transition-state theory on ωB97M-V//r2SCAN+rVV10 gives the reaction O-H* + Ru(tmm)(CO)3 → O-Ru(CO)3(tmm·H)* (Ru(tmm)(CO)3 = tricarbonyl(trimethylenemethane)ruthenium) at a full inhibitor layer of trimethoxy(propyl)silane (bound by Si(nPr)(OMe)3 + H* → SiC5H13O2* + CH4O; 2.8 per nm²) on amorphous SiO2 with 4.1 OH/nm² (10 Pa gas pressure, 1.45 nm² cell) (remark: not checked against measurements; an upper limit; from a constrained structure, not a true saddle; one patch of a glass that a learned potential made; the slab has a lower form; the true top may be higher; with estimated vibrations) a common logarithm of the forward reaction rate coefficient (per second, from the adsorbed state) at 250 °C of -7.4.

transition-state theory on ωB97M-V//r2SCAN+rVV10 predicts that the reaction F* + HfCl4 → Cl* + HfFCl3 on amorphous Si3N4 with 4.3 F and 4.3 NH per nm² (1.16 nm² cell, gas at 10 Pa) (remark: r2SCAN+rVV10 missed its lab check on sticking probabilities; its edge-sharing tetrahedra may be unusually reactive; one patch of a glass that a learned potential made; the slab has a lower form) has a common logarithm of the forward reaction rate coefficient (per second, from the adsorbed state) at 250 °C of 1.9.

transition-state theory on HSE06-D3(BJ)//r2SCAN+rVV10 gives the reaction O-H* + RuO4 → O-RuO3(OH)* on amorphous Al2O3 with 7.2 OH/nm² (10 Pa gas pressure, 1.11 nm² cell) (remark: r2SCAN+rVV10 missed its lab check on sticking probabilities; includes a surface proton's move; one patch of a glass that a learned potential made; other bonds change too; the slab has a lower form; with estimated vibrations) a common logarithm of the forward reaction rate coefficient (per second, from the adsorbed state) at 250 °C of -1.1.

transition-state theory on rev-vdW-DF2//r2SCAN+rVV10 predicts that the reaction Ru(EtCp)2 → Ru(EtCp)* + EtCp* (Ru(EtCp)2 = bis(ethylcyclopentadienyl)ruthenium) at a full inhibitor layer of iodoethane (bound by EtI → C2H5* + I*; 2.7 per nm²), less one molecule per cell, on clean copper (111) surface (10 Pa gas pressure, 1.48 nm² cell) (remark: not checked against measurements; an unconfirmed saddle; the inhibitors move aside, over an unknown barrier; with estimated vibrations) has a common logarithm of the forward reaction rate coefficient (per second, from the adsorbed state) at 250 °C of -8.4.

transition-state theory on optB88-vdW//r2SCAN+rVV10 predicts that the reaction Hf(NMe2)4 → C8H23HfN4* + H* (by C-H scission; Hf(NMe2)4 = tetrakis(dimethylamido)hafnium) at a full inhibitor layer of 1,2,4-triazole (bound by triazole → C2H3N3*; 3.8 per nm²), less one molecule per cell, on clean ruthenium (0001) surface (10 Pa gas pressure, 1.57 nm² cell) (remark: not checked against measurements; an unconfirmed saddle; with estimated vibrations) has a common logarithm of the forward reaction rate coefficient (per second, from the adsorbed state) at 250 °C of 2.8.

transition-state theory on rev-vdW-DF2//r2SCAN+rVV10 predicts that the reaction Hf(OtBu)4 → Hf(OtBu)3* + OtBu* (Hf(OtBu)4 = tetrakis(tert-butoxo)hafnium) at a full inhibitor layer of 3-hexyne (bound by hexyne → C6H9* + ½ H2; 3.4 per nm²) on clean tungsten (110) surface (10 Pa gas pressure, 1.48 nm² cell) (remark: not checked against measurements; a surface atom is drawn up, over an unknown barrier; from a constrained structure, not a true saddle; with estimated vibrations) has a common logarithm of the forward reaction rate coefficient (per second, from the adsorbed state) at 250 °C of -42.6.

transition-state theory on rev-vdW-DF2//r2SCAN+rVV10 gives the reaction O-H* + HfCp2Cl2 → O-Hf(C5H5)Cl2* + CpH (with further changes of bonds; HfCp2Cl2 = dichlorobis(cyclopentadienyl)hafnium) on amorphous TiO2 with 4.1 OH/nm² (10 Pa gas pressure, 1.46 nm² cell) (remark: this method missed its lab check on sticking probabilities; one patch of a glass that a learned potential made; with estimated vibrations) a common logarithm of the forward reaction rate coefficient (per second, from the adsorbed state) at 250 °C of 6.3.

transition-state theory on ωB97M-V//r2SCAN+rVV10 predicts that the reaction N-H* + SiH3Cl → N-SiH3* + HCl on amorphous Si2N2O (1.7 NH2/nm², 3.4 OH/nm², 3.4 NH/nm²) (10 Pa gas pressure, 1.18 nm² cell) (remark: r2SCAN+rVV10 missed its lab check on sticking probabilities; its edge-sharing tetrahedra may be unusually reactive; one patch of a glass that a learned potential made; the saddle may be that of another motion; the slab has a lower form) has a common logarithm of the forward reaction rate coefficient (per second, from the adsorbed state) at 250 °C of 4.3.

transition-state theory on HSE06-D3(BJ)//r2SCAN+rVV10 predicts that the reaction O-H* + HfCp2Me2 → O-Hf(C5H5)Me2* + CpH (HfCp2Me2 = bis(cyclopentadienyl)dimethylhafnium) at a full inhibitor layer of bis(dimethylamino)dimethylsilane (bound by SiMe2(NMe2)2 + H* → SiC4H12N* + C2H7N; 1.7 per nm²) on amorphous HfO2 with 6.7 OH/nm² (10 Pa gas pressure, 1.19 nm² cell) (remark: not checked against measurements; an upper limit; from a constrained structure, not a true saddle; includes a rearrangement of the surface; one patch of a glass that a learned potential made; the true top may be higher; with estimated vibrations) has a common logarithm of the forward reaction rate coefficient (per second, from the adsorbed state) at 250 °C of -13.5.

transition-state theory on ωB97M-V//r2SCAN+rVV10 gives the reaction [C2H5O]* + MoO2Cl2 → Cl* + [C2H5O]MoO2Cl at a full inhibitor layer of ethanol (bound by EtOH + OH* → C2H5O* + H2O; 3.4 per nm²) on amorphous WO3 with 4.1 OH/nm² (model of the native oxide on W) (10 Pa gas pressure, 1.46 nm² cell) (remark: not checked against measurements; from a constrained structure, not a true saddle; one patch of a glass that a learned potential made; the products lie above the transition state; with estimated vibrations) a common logarithm of the forward reaction rate coefficient (per second, from the adsorbed state) at 400 °C of -3.6.

transition-state theory on optB88-vdW//r2SCAN+rVV10 predicts that the reaction Mo(MeCp)(CO)2(NO) → C8H6MoNO3* + H* (by C-H scission; Mo(MeCp)(CO)2(NO) = dicarbonyl(methylcyclopentadienyl)(nitrosyl)molybdenum) on Cu2O(100) with a bridging OH density of 5.6 nm⁻², as a model of the native oxide on Cu (10 Pa gas pressure, 1.43 nm² cell) (remark: r2SCAN+rVV10 missed its lab check on sticking probabilities; a lower path may exist; with estimated vibrations) has a common logarithm of the forward reaction rate coefficient (per second, from the adsorbed state) at 250 °C of -4.0.

transition-state theory on optB88-vdW//r2SCAN+rVV10 predicts that the reaction O-H* + Ru(EtCp)2 → O-Ru(EtCp)* + EtCpH (Ru(EtCp)2 = bis(ethylcyclopentadienyl)ruthenium) at a full inhibitor layer of acetylacetone (enol) (bound by Hacac + OH* → C5H7O2* + H2O; 2.8 per nm²) on OH-terminated wz-CoO(0001), 5.7 bridge-bonded OH per nm², a model for cobalt's native oxide (10 Pa gas pressure, 1.40 nm² cell) (remark: not checked against measurements; a higher saddle may lie on the way; an unconfirmed saddle; other bonds change too; this method nearly closes the oxide's gap; with estimated vibrations) has a common logarithm of the forward reaction rate coefficient (per second, from the adsorbed state) at 250 °C of -22.9.

transition-state theory on optB88-vdW//r2SCAN+rVV10 predicts that the reaction [C5H7O2]* + Ru(dmbd)(CO)3 → [C5H7O2]Ru(dmbd)(CO)2* + CO (Ru(dmbd)(CO)3 = tricarbonyl(2,3-dimethylbutadiene)ruthenium) at a full inhibitor layer of acetylacetone (enol) (bound by Hacac → C5H7O2* + ½ H2; 3.4 per nm²) on bare TiN(100) slab (10 Pa gas pressure, 1.78 nm² cell) (remark: not checked against measurements; from a constrained structure, not a true saddle; its electronic state is in doubt; with estimated vibrations) has a common logarithm of the forward reaction rate coefficient (per second, from the adsorbed state) at 250 °C of -40.8.

transition-state theory on HSE06-D3(BJ)//r2SCAN+rVV10 predicts that the reaction O-[C6H11]* + Ru(EtCp)2 → O-Ru(EtCp)* + [C6H11]EtCp* (Ru(EtCp)2 = bis(ethylcyclopentadienyl)ruthenium) at a full inhibitor layer of 3-hexyne (bound by hexyne + H* → C6H11*; 3.0 per nm²) on hydroxylated m-ZrO2(-111) with 4.5 × 10¹⁴ bridging OH/cm² (10 Pa gas pressure, 1.33 nm² cell) (remark: not checked against measurements; from a constrained structure, not a true saddle; with estimated vibrations) has a common logarithm of the forward reaction rate coefficient (per second, from the adsorbed state) at 250 °C of -69.2.